Simulation summary

Ga3Co4Ge [P4/mmm]
functional: r²SCAN
ρ × λ (worst axis): 30.3 ×10⁻¹⁶ Ω m²
charge-current spin polarization P_j: 22 %

NpPb2Na3Se6 [C2/m]
functional: r2SCAN+rVV10
ρ × λ (worst axis): 237 ×10⁻¹⁶ Ω m²
charge-current spin polarization P_j: 29 %

Ni2Ca3As3 [Cmcm]
functional: r²SCAN
ρ × λ (worst axis): 43.9 ×10⁻¹⁶ Ω m²

GaCo4Mn3 [I4/mmm]
functional: r²SCAN
ρ × λ (worst axis): 22.0 ×10⁻¹⁶ Ω m²
charge-current spin polarization P_j: 84 %

Rh2Nb2Ta7 [P-1]
functional: r²SCAN
ρ × λ (worst axis): 15.8 ×10⁻¹⁶ Ω m²

ZnMg14Sc [P4/mmm]
functional: r²SCAN
ρ × λ (worst axis): 20.9 ×10⁻¹⁶ Ω m²

Ag6S2F3 [P-1]
functional: r²SCAN
ρ × λ (worst axis): 72.4 ×10⁻¹⁶ Ω m²

Al8ZrSc3 [R3m]
functional: r²SCAN
ρ × λ (worst axis): 33.5 ×10⁻¹⁶ Ω m²

Ga2Ag2Ca [I4/mmm]
functional: r²SCAN
ρ × λ (worst axis): 10.8 ×10⁻¹⁶ Ω m²

BiP2O7 [P21/c]
functional: r²SCAN
ρ × λ (worst axis): 608 ×10⁻¹⁶ Ω m²

NiCoCr2Ta2 [Amm2]
functional: r²SCAN
ρ × λ (worst axis): 19.3 ×10⁻¹⁶ Ω m²
charge-current spin polarization P_j: -8 %

Hf3N [P6_322]
functional: r²SCAN
ρ × λ (worst axis): 82.9 ×10⁻¹⁶ Ω m²